Relaxed structures from a DFT study of the reaction CCl4(g) → CCl3* + Cl* (dissociative adsorption; CCl3 goes to the As atom and Cl to the Ga atom) at two top atoms that face each other across a trough (bare Ga and bare As) on clean GaAs(110)

They can include metastable forms and reference structures, such as a clean host or a free molecule. Learned potentials proposed many of the starting structures, and made any amorphous part.

A slab (As30CCl4Ga30H12), relaxed in r2SCAN+rVV10 with the first 24 atoms held:
77
Lattice="11.9806 0 0 0 11.2954 0 0 0 27.5" pbc="T T F"
H 0 0.529 6.033
H 3.994 0.529 6.033
H 7.987 0.529 6.033
H 1.997 3.73 6
H 5.99 3.73 6
H 9.984 3.73 6
H 0 6.176 6.033
H 3.994 6.176 6.033
H 7.987 6.176 6.033
H 1.997 9.378 6
H 5.99 9.378 6
H 9.984 9.378 6
As 0 1.412 7.282
As 3.994 1.412 7.282
As 7.987 1.412 7.282
Ga 1.997 2.824 7.282
Ga 5.99 2.824 7.282
Ga 9.984 2.824 7.282
As 0 7.06 7.282
As 3.994 7.06 7.282
As 7.987 7.06 7.282
Ga 1.997 8.472 7.282
Ga 5.99 8.472 7.282
Ga 9.984 8.472 7.282
Ga 4 5.575 9.247
Ga 7.985 5.572 9.242
Ga 11.978 5.572 9.239
Ga 0 11.223 9.245
Ga 3.994 11.214 9.231
Ga 7.985 11.225 9.245
As 1.999 4.166 9.289
As 5.991 4.158 9.297
As 9.983 4.161 9.294
As 1.996 9.805 9.293
As 5.992 9.804 9.295
As 9.981 9.812 9.288
As 3.997 1.336 11.233
As 7.988 1.323 11.266
As 11.978 1.327 11.265
Ga 1.993 2.745 11.259
Ga 6.001 2.748 11.281
Ga 9.979 2.749 11.272
As 3.998 6.954 11.283
As 7.99 6.955 11.27
As 11.974 6.966 11.256
Ga 1.998 8.375 11.259
Ga 5.997 8.379 11.265
Ga 9.98 8.391 11.256
As 1.991 4.203 13.236
As 1.988 9.825 13.242
As 9.977 9.839 13.233
Ga 4.004 11.198 13.244
As 5.993 4.136 13.278
As 9.977 4.165 13.281
Ga 7.972 5.592 13.347
Ga 11.961 5.608 13.324
As 6.013 9.819 13.255
Ga 11.975 11.249 13.321
Ga 7.988 11.28 13.345
Ga 4.025 5.59 13.37
Ga 2.01 7.994 14.806
Ga 6.001 7.987 14.829
Ga 9.972 8.011 14.796
Ga 9.976 2.329 14.861
Ga 1.875 2.444 14.884
As 4.043 1.422 15.142
Ga 6.198 2.684 15.256
As 8.021 1.107 15.515
As 11.964 1.116 15.501
As 3.996 6.819 15.512
As 8.002 6.81 15.497
As 11.976 6.831 15.464
Cl 6.017 3.949 17.039
Cl 1.749 4.185 17.224
Cl 2.944 1.817 18.45
C 2.556 3.461 18.567
Cl 3.54 4.476 19.496

A slab (As30CCl4Ga30H12), relaxed in r2SCAN+rVV10 with the first 24 atoms held:
77
Lattice="11.9806 0 0 0 11.2954 0 0 0 27.5" pbc="T T F"
H 0 0.529 6.033
H 3.994 0.529 6.033
H 7.987 0.529 6.033
H 1.997 3.73 6
H 5.99 3.73 6
H 9.984 3.73 6
H 0 6.176 6.033
H 3.994 6.176 6.033
H 7.987 6.176 6.033
H 1.997 9.378 6
H 5.99 9.378 6
H 9.984 9.378 6
As 0 1.412 7.282
As 3.994 1.412 7.282
As 7.987 1.412 7.282
Ga 1.997 2.824 7.282
Ga 5.99 2.824 7.282
Ga 9.984 2.824 7.282
As 0 7.06 7.282
As 3.994 7.06 7.282
As 7.987 7.06 7.282
Ga 1.997 8.472 7.282
Ga 5.99 8.472 7.282
Ga 9.984 8.472 7.282
Ga 0 5.573 9.242
Ga 3.995 5.572 9.24
Ga 7.985 5.573 9.243
Ga 0 11.222 9.243
Ga 3.994 11.222 9.244
Ga 7.987 11.221 9.241
As 1.997 4.162 9.292
As 5.99 4.159 9.294
As 9.984 4.162 9.292
As 1.997 9.809 9.292
As 5.99 9.809 9.291
As 9.984 9.809 9.291
As 0.001 1.32 11.267
As 3.994 1.317 11.269
As 7.987 1.318 11.262
Ga 1.998 2.74 11.261
Ga 5.991 2.739 11.265
Ga 9.983 2.741 11.261
As 0 6.96 11.268
As 3.994 6.962 11.264
As 7.986 6.961 11.27
Ga 1.995 8.383 11.258
Ga 5.99 8.385 11.258
Ga 9.984 8.383 11.257
As 1.997 9.82 13.25
As 5.988 9.826 13.247
As 9.983 9.828 13.243
As 1.999 4.17 13.261
As 5.992 4.162 13.263
As 9.981 4.172 13.261
Ga 0 5.589 13.333
Ga 4 5.588 13.323
Ga 7.983 5.592 13.339
Ga 0 11.242 13.328
Ga 3.99 11.245 13.336
Ga 7.984 11.247 13.324
Ga 2 2.336 14.828
Ga 9.981 2.334 14.823
Ga 1.989 7.99 14.814
Ga 6 7.997 14.814
Ga 9.99 8.002 14.81
Ga 5.99 2.374 14.896
As 0 1.149 15.489
As 3.989 1.139 15.491
As 7.993 1.134 15.479
As 3.996 6.811 15.47
As 7.998 6.817 15.487
As 11.977 6.802 15.488
Cl 5.764 4.262 17.206
Cl 8.448 3.777 18.232
C 6.725 3.589 18.576
Cl 6.318 1.888 18.793
Cl 6.305 4.503 20.027

A slab (As30CCl4Ga30H12), relaxed in r2SCAN+rVV10 with the first 24 atoms held:
77
Lattice="11.9806 0 0 0 11.2954 0 0 0 27.5" pbc="T T F"
H 0 0.529 6.033
H 3.994 0.529 6.033
H 7.987 0.529 6.033
H 1.997 3.73 6
H 5.99 3.73 6
H 9.984 3.73 6
H 0 6.176 6.033
H 3.994 6.176 6.033
H 7.987 6.176 6.033
H 1.997 9.378 6
H 5.99 9.378 6
H 9.984 9.378 6
As 0 1.412 7.282
As 3.994 1.412 7.282
As 7.987 1.412 7.282
Ga 1.997 2.824 7.282
Ga 5.99 2.824 7.282
Ga 9.984 2.824 7.282
As 0 7.06 7.282
As 3.994 7.06 7.282
As 7.987 7.06 7.282
Ga 1.997 8.472 7.282
Ga 5.99 8.472 7.282
Ga 9.984 8.472 7.282
Ga 0.001 5.573 9.243
Ga 3.993 5.572 9.24
Ga 7.986 5.572 9.241
Ga 0 11.221 9.241
Ga 3.993 11.222 9.243
Ga 7.988 11.222 9.243
As 1.997 4.159 9.296
As 5.99 4.16 9.293
As 9.984 4.164 9.29
As 1.996 9.809 9.291
As 5.99 9.81 9.291
As 9.984 9.807 9.293
As -0.001 1.321 11.262
As 3.994 1.317 11.267
As 7.989 1.32 11.266
Ga 1.998 2.741 11.27
Ga 5.99 2.74 11.264
Ga 9.985 2.743 11.259
As 0 6.958 11.272
As 3.993 6.962 11.263
As 7.985 6.958 11.267
Ga 1.995 8.383 11.257
Ga 5.991 8.383 11.255
Ga 9.982 8.38 11.259
As 1.991 9.828 13.242
As 5.993 9.827 13.24
As 2 4.164 13.275
As 5.988 4.169 13.265
As 9.985 4.173 13.258
Ga 0.005 5.589 13.342
Ga 3.992 5.592 13.325
Ga 7.986 5.59 13.335
As 9.98 9.816 13.25
Ga 3.993 11.242 13.33
Ga 7.989 11.245 13.33
Ga 11.971 11.242 13.319
Ga 5.981 2.335 14.835
Ga 9.976 2.338 14.822
Ga 1.984 8.005 14.812
Ga 6.015 8.004 14.809
Ga 9.991 7.989 14.822
Ga 2.002 2.342 14.864
As 3.996 1.127 15.491
As 7.983 1.147 15.491
As 11.969 1.141 15.472
As 0.005 6.8 15.498
As 4 6.84 15.454
As 7.994 6.8 15.49
Cl 3.294 4.494 17.62
Cl 1.62 2.26 18.426
C 2.918 3.353 18.948
Cl 4.365 2.414 19.34
Cl 2.389 4.269 20.365
